Calculated properties

When Cu1 Mo3 O24 Ra8 Y4 [No. 139] is calculated with r2SCAN+U+rVV10, the crystallographic density Dx is 7.90 g/cm³ and the decomposition energy ΔEd (compound minus competing phases) is 18 meV atom⁻¹.

We ran r2SCAN on LiBeAsO4 [I-4] and found that its ΔEf is -2.12 eV per atom.

When CsLiZnTe2 [I-4m2] is calculated with r2SCAN+rVV10, the bulk modulus B is 25 GPa.

When Cl6 Li1 Rb2 Sb1 [No. 225] (gap: G0W0, wavelength: 589, thickness: 500) is calculated with r2SCAN, the calculated Kane parameter Ep for the transition across the lowest direct bandgap is 1.61 eV.

We ran r2SCAN+rVV10 on the (110) surface of Cd2OTe [I-42d] and found that its surface energy γ is 0.58 J/m^2.

When MgBe2Se3 (magnesium beryllium selenide) [No. 36] is calculated with r2SCAN+rVV10, the crystallographic density Dx is 3.92 g/cm³ and the cohesive energy per atom is 4.03 eV per atom.

When K2MoF5 (potassium molybdenum fluoride) [No. 15] is calculated with r2SCAN+U, the crystallographic density Dx is 3.18 g/cm³ and the decomposition energy ΔEd (compound minus competing phases) is -2 meV atom⁻¹.

When intermetallic Fe5Ni3 [No. 123] is calculated with r2SCAN, the volume per atom is 11.4 Å^3/atom.

We ran r2SCAN+U on ScTiO3 (scandium titanium oxide) [No. 148] and found that its ΔEf is -3.51 eV per atom.

We ran r2SCAN on Bi6WO12 (bismuth tungsten oxide) [No. 148] and found that its crystallographic density Dx is 9.19 g/cm³, its decomposition energy ΔEd (compound minus competing phases) is 13 meV atom⁻¹ and its cohesive energy per atom is 4.47 eV per atom.

We ran r2SCAN+rVV10 on SnTaS2 (tin tantalum sulfide) [No. 194] and found that its magnetic moment is 0.00 μB per atom.

When B1 cadmium oxide is calculated with r2SCAN, the relative energy of the zinc-blende phase is 93 meV atom⁻¹.